## rearranged form of fluorinated β-Ga2O3(010), with terminal F and bridging F, recoil ejection of O from the surface, momentum imparted along the outward normal to O lying 1.75 Å below the uppermost atom and held to the surface by 3 O-Ga bonds, 1.37 nm² surface cell at 0 K
r2SCAN molecular dynamics results
remark: not checked against measurements
outward kinetic energy of escaped oxygen (estimated, 9.664 eV recoil): 0.19 eV
outward kinetic energy of escaped oxygen (estimated, 11.48 eV recoil): 2.47 eV

## Si–N bond cleavage in water of the SiON model cluster Si(OSiH3)3–NHSiH3 by F⁻ accompanied by NH4⁺, explicit solvation by 3 extra waters, 1 molar etchant in preassociated form, associative channel
PBE0-D3(BJ)/SMD//B3LYP-D4 results
remark: this method missed its lab check; ωB97M-V's Si-N barriers are far below those from measured etch rates
maximum Gibbs energy rise from the reactants or any minimum to a later transition state at 25 °C: 54.2 kJ/mol
log10 of the Eyring rate constant per bond (s⁻¹) at 25 °C and 1 M preassociated etchant: 3.3